{"compound": "KC6O3NH4", "space_group": "P21/c", "method": "G₀W₀@r²SCAN", "calculated least direct gap by G0W0 with spin-orbit coupling [eV]": 5.77, "calculated excess of the least direct gap over the band gap by G0W0 with spin-orbit coupling [eV]": 0.50}
{"compound": "Cd2Sn2AsP3", "space_group": "C2, no. 5", "method": "G₀W₀@r²SCAN (with r²SCAN's spin-orbit coupling added)", "calculated least direct gap by G0W0 with spin-orbit coupling [eV]": 0.84, "calculated excess of the least direct gap over the band gap by G0W0 with spin-orbit coupling [eV]": 0.00}
{"compound": "strontium yttrium fluoride (SrY2F8)", "space_group": "C2/m, no. 12", "method": "G₀W₀@r²SCAN (with r²SCAN's spin-orbit coupling added)", "calculated least direct gap by G0W0 with spin-orbit coupling [eV]": 11.57, "calculated excess of the least direct gap over the band gap by G0W0 with spin-orbit coupling [eV]": 0.05}
{"compound": "foordite SnNb2O6", "method": "G₀W₀@r²SCAN (with r²SCAN's spin-orbit coupling added)", "calculated least direct gap by G0W0 with spin-orbit coupling [eV]": 3.19, "calculated excess of the least direct gap over the band gap by G0W0 with spin-orbit coupling [eV]": 0.13}
{"compound": "barium scandium gallium oxide (Ba6Sc2Ga4O15)", "space_group": "P2/c, no. 13", "method": "G₀W₀@r²SCAN (with r²SCAN's spin-orbit coupling added)", "calculated least direct gap by G0W0 with spin-orbit coupling [eV]": 5.74, "calculated excess of the least direct gap over the band gap by G0W0 with spin-orbit coupling [eV]": 0.00}
{"compound": "sodium lanthanum oxide (Na3LaO3)", "space_group": "Pm-3m, no. 221", "method": "G₀W₀@r²SCAN (with r²SCAN's spin-orbit coupling added)", "calculated least direct gap by G0W0 with spin-orbit coupling [eV]": 2.63, "calculated excess of the least direct gap over the band gap by G0W0 with spin-orbit coupling [eV]": 0.00}
{"compound": "cubic BaZrO3", "space_group": "Pm-3m", "method": "G₀W₀@r²SCAN (with r²SCAN's spin-orbit coupling added)", "calculated least direct gap by G0W0 with spin-orbit coupling [eV]": 5.42, "calculated excess of the least direct gap over the band gap by G0W0 with spin-orbit coupling [eV]": 0.27}
{"compound": "ZnBeTe2", "space_group": "P-4m2", "method": "G₀W₀@r²SCAN (with r²SCAN's spin-orbit coupling added)", "calculated least direct gap by G0W0 with spin-orbit coupling [eV]": 2.98, "calculated excess of the least direct gap over the band gap by G0W0 with spin-orbit coupling [eV]": 0.24}
{"compound": "gallium phosphide (GaP)", "method": "G₀W₀@r²SCAN (with r²SCAN's spin-orbit coupling added)", "calculated least direct gap by G0W0 with spin-orbit coupling [eV]": 2.86, "calculated excess of the least direct gap over the band gap by G0W0 with spin-orbit coupling [eV]": 0.47}
{"compound": "Ge3C6O6N2H14", "space_group": "P21212, no. 18", "method": "G₀W₀@r²SCAN (with r²SCAN's spin-orbit coupling added)", "calculated least direct gap by G0W0 with spin-orbit coupling [eV]": 6.84, "calculated excess of the least direct gap over the band gap by G0W0 with spin-orbit coupling [eV]": 0.01}
{"compound": "strontium tin oxide (Sr3Sn2O7)", "space_group": "Cmcm, no. 63", "method": "G₀W₀@r²SCAN (with r²SCAN's spin-orbit coupling added)", "calculated least direct gap by G0W0 with spin-orbit coupling [eV]": 4.86, "calculated excess of the least direct gap over the band gap by G0W0 with spin-orbit coupling [eV]": 0.16}
{"compound": "Ag2HgSnTe3S", "space_group": "Cm", "method": "G₀W₀@r²SCAN (with r²SCAN's spin-orbit coupling added)", "calculated least direct gap by G0W0 with spin-orbit coupling [eV]": 0.31, "calculated excess of the least direct gap over the band gap by G0W0 with spin-orbit coupling [eV]": 0.03}